compound; symmetry; functional; result; experiment
AsCuK2; Cmcm; r2SCAN; "volumetric mass density 3.24 g/cc; energy relative to the most stable decomposition products -25 meV per atom; cohesive energy E_c 2.57 eV per atom"; -
NiTiF6; R-3; r2SCAN; incompressibility 24 GPa; -
Cu5LuS4; C2/c; PBE; net magnetic moment μ 0.00 μB per atom; -
Ge3O9TiTl2; P63/m; r2SCANh; formation energy per atom -1.95 eV per atom; -
rock salt rubidium fluoride; -; B3LYP; formation energy per atom -2.86 eV per atom; formation enthalpy = -557.7 kJ/mol (B1, 298.15 K)
Ca3Ir4Sb4; I-43m; r2SCAN; atomic volume 23.4 Å^3/atom; -
As2GaK2Na; Ibam; r2SCAN; "volumetric mass density 3.25 g/cc; cohesive energy E_c 2.54 eV per atom"; density = 3.25 g/cm³ (X-ray density)
double perovskite NiO6Sr2U; -; r2SCAN+U; "maximum on-site magnetic moment 1.69 μB; μ_0M_s 0.00 T; E(lowest non-FM order) − E(FM) -1 meV per magnetic atom"; -